First-principles data

## GdRh2Zn in Fm-3m
DFT-r2SCAN results
formation energy: -0.60 eV/atom

## RuCuAl2 in Fm-3m
DFT-r2SCAN results
formation energy: -0.48 eV/atom

## Cs5CoCl4F4 in P4/mmm
r2SCAN+U results
formation energy: -2.36 eV/atom

## lead cobalt tungstate (Pb2CoWO6) in C2/m
r2SCAN+U results
formation energy: -1.71 eV/atom

## CsLu5Se8 in C2/m
r2SCAN+rVV10 results
formation energy: -2.08 eV/atom

## CrSeCl in Pmmn
DFT-PBE results
formation energy: -0.82 eV/atom

## ordered Mg0.25Zn0.75Ir in P4/mmm
DFT-r2SCAN results
formation energy: -0.20 eV/atom

## BaCu2S4 in P42/mnm
DFT-r2SCAN results
formation energy: -0.70 eV/atom

## Cu2Mn2GeS5 in C2
DFT-r2SCAN results
formation energy: -0.68 eV/atom

## Cs5CoCl6F2 in P4/mmm
DFT-r2SCAN results
formation energy: -2.07 eV/atom

## CoRuO4 in I41md
DFT-r2SCAN results
formation energy: -1.18 eV/atom

## Lu4O4SeS in C2/c
DFT-PBE results
formation energy: -3.06 eV/atom

## Hf3Si in Pm-3m
DFT-PBE results
formation energy: -0.27 eV/atom

## NiFe3O6 in P21
r2SCAN+U results
formation energy: -1.48 eV/atom

## Rb2Mg(CO3)2 in R-3m
DFT-r2SCAN results
formation energy: -2.02 eV/atom

## Si2B11O10S7 in P-1
r2SCAN+rVV10 results
formation energy: -1.66 eV/atom

## Cs2MoRe2As3 in Amm2
DFT-PBE results
formation energy: -0.35 eV/atom

## CsK2Cd3As3 in P63/mcm
r2SCAN+rVV10 results
formation energy: -0.51 eV/atom

## CsK2Ag3P2 in R-3m
r2SCAN+rVV10 results
formation energy: -0.42 eV/atom

## C3H2N2Cl12 in P1
PBE+D3 results
formation energy: -0.20 eV/atom

## W2Os3Pd3 in P-6m2
DFT-r2SCAN results
formation energy: 0.02 eV/atom

## Cu2(OH)Cl3 in P-1
r2SCAN+rVV10 results
formation energy: -0.86 eV/atom

## Si7O2N7H3 in P1
DFT-r2SCAN results
formation energy: -1.29 eV/atom

## Cu2TiF6 in P-31m
r2SCAN+U results
formation energy: -2.51 eV/atom

## GaMoO3 in R3c
r2SCAN+U results
formation energy: -1.99 eV/atom

## LaFe2P4 in I4/mmm
DFT-r2SCAN results
formation energy: -0.68 eV/atom

## BeClF in Cc
r2SCANh results
formation energy: -2.57 eV/atom

## CoMoAs2O6 in I-42d
r2SCAN+U results
formation energy: -1.51 eV/atom

## Rb2CuInCl6 in Fm-3m
r2SCAN+rVV10 results
formation energy: -1.67 eV/atom

## W3Os5 in P63/mmc
DFT-PBE results
formation energy: 0.03 eV/atom

## SiO(SO4) in I212121
DFT-HSE06 results
formation energy: -1.87 eV/atom

## Tl2HgO2 in C2/m
r2SCAN+rVV10 results
formation energy: -0.61 eV/atom